Compound  System  Method  Remark  Thermodynamic threshold energy at 0 K [eV]
gas-phase ion-pair formation e⁻ + TaCl4(NMe2) → TaCl3(NMe2)⁺ + Cl⁻ + e⁻  -  B2GP-PLYP-D3(BJ)//ωB97X-D3(BJ)  not checked against measurements  6.67
the gas-phase dissociative electron attachment e⁻ + CHClBr → CHCl + Br⁻  -  PBE0-D3(BJ)//ωB97X-D3(BJ)  not checked against measurements; a ground state's spin is unsure  0.00
gas-phase ion-pair formation e⁻ + InMe(Me-amd) → In(Me-amd)⁺ + CH3⁻ + e⁻  Me-amd: N,N'-dimethylacetamidinato  r²SCAN-D4//ωB97X-D3(BJ)  not checked against measurements  7.88
gas-phase dissociative ionization e⁻ + HNEt2 → CH3CH2NHCH2CH2⁺ (rearranged) + H + 2 e⁻  parent molecule: diethylamine  r²SCAN-D4//ωB97X-D3(BJ)  -  8.96
the gas-phase ion-pair formation e⁻ + SiF3(OEt) → SiF2(OEt)⁺ + F⁻ + e⁻  -  CCSD(T)//ωB97X-D3(BJ)  not checked against measurements  11.44
gas-phase dissociative electron attachment e⁻ + WCpH → WCp⁻ + H  -  PBE0-D3(BJ)//ωB97X-D3(BJ)  not checked against measurements; a ground state's spin is unsure  2.75
gas-phase dissociative electron attachment e⁻ + Rh(OMe) → Rh + OCH3⁻  -  ωB97M-V//ωB97X-D3(BJ)  not checked against measurements; a ground state's spin is unsure; an atom's spin-orbit lowering may be too small  1.21
the gas-phase dissociative ionization e⁻ + Hf(NHMe)(OMe)3 → Hf(NHMe)(OMe)2 + OCH3⁺ (rearranged) + 2 e⁻  -  r²SCAN-D4//ωB97X-D3(BJ)  not checked against measurements  12.29
the gas-phase ion-pair formation e⁻ + Rh(MeCp)(CO)2 → Rh(CO)2⁺ + MeCp⁻ + e⁻  -  r²SCAN-D4//ωB97X-D3(BJ)  not checked against measurements; a ground state's spin is unsure  10.18
ion-pair production in the gas phase (e + Mo(PF3)4 → Mo(PF3)3⁺ + PF3⁻ + e)  -  PBE0-D3(BJ)//ωB97X-D3(BJ)  not checked against measurements  9.89
dissociative electron ionisation of an isolated TiF2Cl2 molecule giving neutral TiFCl2, F⁺ and 2 outgoing electrons  -  PBE0-D3(BJ)//ωB97X-D3(BJ)  not checked against measurements  22.81
gas-phase dissociative ionization e⁻ + BMe(NH2)2 → BMe(NH2)⁺ + NH2 + 2 e⁻  -  CCSD(T)//ωB97X-D3(BJ)  not checked against measurements  11.55
the gas-phase ion-pair formation e⁻ + CoI(CO)3 → CoI(CO)2⁻ + CO⁺ + e⁻  -  B2GP-PLYP-D3(BJ)//ωB97X-D3(BJ)  not checked against measurements; a ground state's spin is unsure  13.64
fragmentation of a free CCl molecule into atomic carbon and the Cl⁻ anion upon electron capture  -  r²SCAN-D4//ωB97X-D3(BJ)  not checked against measurements  0.73
dissociative attachment (e + SnI → Sn⁻ + I, gas phase)  -  r²SCAN-D4//ωB97X-D3(BJ)  not checked against measurements  1.50
gas-phase dissociative ionization e⁻ + TiCpCl → TiCl + Cp⁺ + 2 e⁻  -  CCSD(T)//ωB97X-D3(BJ)  not checked against measurements  13.28
gas-phase dissociative ionization e⁻ + Te(NH2)(NEtMe) → Te(NEtMe) + NH2⁺ + 2 e⁻  -  B2GP-PLYP-D3(BJ)//ωB97X-D3(BJ)  not checked against measurements  13.22
gas-phase dissociative ionization e⁻ + MoCp(NH2)2 → MoCp(NH2) + NH2⁺ + 2 e⁻  -  ωB97M-V//ωB97X-D3(BJ)  not checked against measurements; a ground state's spin is unsure  14.29
gas-phase dissociative ionization e⁻ + GaMe(OEt) → GaMe + OEt⁺ (rearranged) + 2 e⁻  -  r²SCAN-D4//ωB97X-D3(BJ)  not checked against measurements  8.77
gas-phase dissociative ionization e⁻ + ZrMe(OMe) → Zr(OMe)⁺ + CH3 + 2 e⁻  -  CCSD(T)//ωB97X-D3(BJ)  not checked against measurements; a ground state's spin is unsure  8.74
the gas-phase dissociative electron attachment e⁻ + InCl2(NMe2) → InCl2⁻ + NMe2  -  ωB97M-V//ωB97X-D3(BJ)  not checked against measurements  -0.94
the gas-phase dissociative ionization e⁻ + AgCl(NH3) → AgCl + NH3⁺ + 2 e⁻  -  CCSD(T)//ωB97X-D3(BJ)  not checked against measurements  11.45
ion-pair production in the gas phase (e + SeO(OH) → SeO⁺ + OH⁻ + e)  -  ωB97M-V//ωB97X-D3(BJ)  not checked against measurements  10.86
the gas-phase dissociative electron attachment e⁻ + TiCl(NH2) → Ti(NH2) + Cl⁻  -  PBE0-D3(BJ)//ωB97X-D3(BJ)  not checked against measurements  1.47
electron-induced dipolar dissociation of gaseous AuCl(N2) into Cl⁻ and rearranged Au(N2)⁺  -  B2GP-PLYP-D3(BJ)//ωB97X-D3(BJ)  not checked against measurements  8.70
gas-phase dissociative electron attachment e⁻ + InH(NMe2) → In(NMe2)⁻ + H  -  r²SCAN-D4//ωB97X-D3(BJ)  not checked against measurements  0.88
gas-phase dissociative electron attachment e⁻ + AlMe2F → AlMe2⁻ + F  -  B2GP-PLYP-D3(BJ)//ωB97X-D3(BJ)  not checked against measurements  6.08
dissociative electron attachment to gas-phase CF3CF=CH2 giving F⁻ + CF3CCH2  parent molecule: 2,3,3,3-tetrafluoropropene  r²SCAN-D4//ωB97X-D3(BJ)  not checked against measurements  1.85
the gas-phase dissociative ionization e⁻ + BF(NH2)2 → B(NH2)2⁺ + F + 2 e⁻  -  PBE0-D3(BJ)//ωB97X-D3(BJ)  not checked against measurements  12.90
dissociative electron ionisation of an isolated TiF2(OH)2 molecule giving neutral TiF(OH)2, F⁺ and 2 outgoing electrons  -  PBE0-D3(BJ)//ωB97X-D3(BJ)  not checked against measurements  23.07
gas-phase negative ion formation via e⁻ + LaH2(OH) → LaH(OH)⁻ + H  -  r²SCAN-D4//ωB97X-D3(BJ)  not checked against measurements  2.27
gas-phase dissociative ionization e⁻ + Mg(iPr-amd)2 → Mg(iPr-amd)⁺ + iPr-amd + 2 e⁻  iPr-amd: N,N'-diisopropylacetamidinato  r²SCAN-D4//ωB97X-D3(BJ)  not checked against measurements  10.10